Calculated properties

SiMe2Cl2 adsorbed on hydroxylated monoclinic HfO2(-111), with 2.3 terminal OH and 2.3 bridging OH per nm², adsorbed without dissociation, 0.76/nm² by r2SCAN+rVV10 (remark: partly dissociated, with a bond stretched by over 18%; at best metastable, as a reacted form is lower in r2SCAN+rVV10) → Bader net charge on the adsorbed molecule or its fragments 0.09 e, adsorbate-induced shift of the vacuum level 0.07 eV
LuOs2Si2 [I4/mmm] by DFT-PBEsol (remark: not checked against measurements) → λe-ph 0.358, a-axis transport EPC constant 0.361, λtr along the c axis 0.392, logarithmically averaged phonon energy ħω_log 15.2 meV
pristine aluminum (111) substrate, C atom (bonded to 2 C and O, and to Al of the surface) of intact adsorbed acetylacetone (enol), coverage = 0.91/nm2 by r2SCAN ΔSCF on r2SCAN+rVV10 geometries (remark: not checked against measurements) → core-level C 1s binding-energy shift (relative to C bonded to O and 2 C in gaseous Hacac, 1.31, 1.38 and 1.49 Å from its heavy neighbours, after adding the adsorbate-free surface's work function) -3.32 eV, initial-state part of the C 1s shift (relative to C bonded to O and 2 C in gaseous Hacac, 1.31, 1.38 and 1.49 Å from its heavy neighbours, after adding the adsorbate-free surface's work function) -0.58 eV, final-state (screening) part of the C 1s shift (relative to C bonded to O and 2 C in gaseous Hacac, 1.31, 1.38 and 1.49 Å from its heavy neighbours, after adding the adsorbate-free surface's work function) -2.74 eV
isolated Ar⁰–Pt⁰ atom pair, for the lowest-energy unrestricted determinant found by scalar-relativistic r2SCAN → ⟨S²⟩ at 0.7 Å 0.00, ⟨S²⟩ at 0.8 Å 0.00, ⟨S²⟩ at 0.9 Å 0.00, ⟨S²⟩ at 1 Å 0.00, ⟨S²⟩ at 1.1 Å 0.00, ⟨S²⟩ at 1.2 Å 0.00
H2S on the fully Si–H terminated 4H-SiC(0001) surface, adsorbed without dissociation, 1.02/nm² by RPBE-D3//r2SCAN+rVV10 (remark: not checked against measurements) → electronic adsorption energy ΔE_ads, exothermic negative -0.15 eV
Si(111), with one H on each top Si atom, etch step (*Si)SiHF2 → *SiF + SiHF(g) (SiHF leaving), 1.15 nm² cell by HSE06-D3(BJ)//r2SCAN+rVV10 (remark: r2SCAN+rVV10 missed its lab check on desorption) → reaction energy to the separated products 2.98 eV
one additional Al atom in an H-free amorphous SiOC network with 9% C, Fermi energy at midgap by HSE06 on r2SCAN geometries (remark: not checked against measurements; the glass is a bond-switching model) → energetically favoured charge state 1 e
α-quartz SiO2, H(i)-Ga(Si) complex, charge -1, spin 1/2, about C1 symmetry, nucleus: O with 1 Si at 1.59 Å, 1 H at 1.66 Å and 1 Ga at 1.93 Å, 1.93 Å from the atom with the most spin by DD-PBE0 on HSE06 geometries (remark: this charge is never the stable one) → ¹⁷O A_iso -75.5 MHz, oxygen-17 anisotropic hyperfine constant b, defined by A∥ = a + 2b -12.6 MHz, spin density integrated over the atom's Voronoi cell 0.080 electrons
the gas-phase dissociation RuOCl4 → RuCl4 + O by B2GP-PLYP-D3(BJ)//ωB97X-D3(BJ) (remark: not checked against measurements; a ground state's spin is unsure) → BDE at 0 K 3.85 eV
coincidence interface of Si-terminated NiSi2(111) with N-terminated TiN(111), 7:12 coincidence cell, rotation angle 10.9°, TiN strained by -2.8% and -2.8% by RPBE (remark: not checked against measurements; an idealized interface; a lower structure may exist) → work of separation for cohesive failure in the NiSi2, leaving its interfacial layer bonded to the other side 1.88 J/m2
Ti(CH2)(CH3)(ads) → Ti(CH3)(ads) + CH2(ads) on mixed-terminated (N/Ti) TiN(100) by r2SCAN+rVV10//rev-vdW-DF2 (remark: the same calculation in rev-vdW-DF2 missed its lab check) → forward activation barrier from the adsorbed reactant 2.25 eV
HF/cubic TaN(100) adsorption system (bare surface, distorted), coverage 0.65 per nm², reacted: split into F (on Ta) and H (on Ta), 1 F-H bond opened by RPBE (remark: the thin slab distorts; the surface is metastable, as it has a lower form) → shortest bond from adsorbate F to surface Ta 1.93 Å